Simulation summary

Calculations on a gain peak (mostly the Si-H stretch of SiH3 bonded to O; the highest in wavenumber of 3 such) in the infrared difference spectrum (after less before, reacting groups only, field normal to the surface, 20 cm-1 line width) of the step O-H* + SiH3(NiPr2) → O-SiH3* + HNiPr2 on SiO₂ (amorphous, surface OH: 4.1 nm⁻²) (computational cell 1.5 nm² in area) with r2SCAN+rVV10 (remark: not checked against measurements; one small patch, and a learned potential made the glass; the product may have lower forms) yield an infrared intensity gained (per cell, as that of one line of the same height) of 59 km/mol. Calculations on the gas-phase reaction Al(C2H5)I2 → AlHI2 + C2H4 with PBE0-D3(BJ) (remark: the same calculation in ωB97M-V missed its lab check) yield a reaction enthalpy at 298 K of 146.4 kJ/mol and a reaction entropy at 298 K and 1 bar of 142 J/(mol K). With HSE06 hybrid DFT, we obtain for an interstitial nickel atom in wurtzite gallium nitride [P6₃mc] (overall spin moment 1 μB when the defect charge is +1, 0 μB when it is 0) (remark: such energies were too low in their lab check) a vertical emission energy if radiative (electron capture at charge +1) of 0.08 eV, a vertical photoionization energy (electron release from charge 0) of 1.72 eV, a vertical emission energy if radiative (hole capture at charge 0) of 1.49 eV and a vertical photoionization energy (hole release from charge +1) of 3.14 eV. With B2GP-PLYP-D3(BJ)//ωB97X-D3(BJ), we obtain for dissociative ionization of gas-phase ReI₅ by electron impact to give ReI₄⁺ + I + 2e⁻ (remark: not checked against measurements) a thermochemical threshold energy at 0 K of 8.87 eV.